Simulation summary

At the r2SCAN on HSE06 geometries level, an aluminum-on-silicon substitution in sinoite (Si2N2O) (charge +1, spin 1, about C1 symmetry, nucleus: O with 2 Si at 1.61 to 1.64 Å, 2.71 Å from the atom with the most spin) (remark: in a test radical the isotropic part was over 25% off the all-electron value) shows an isotropic ¹⁷O hyperfine coupling a of -2.44 MHz and an axial ¹⁷O hyperfine coupling b (A∥ = a + 2b) of -3.22 MHz.

At the RPBE on rescaled r2SCAN geometries level, P trapped at a vacancy in Ru (P63/mmc) (vacancies in equilibrium, under 1 bar each of PH3 and H2, if no compound forms) (remark: not checked against measurements) shows a log10 of the solubility in P atoms per host atom (100 °C) of -3.8.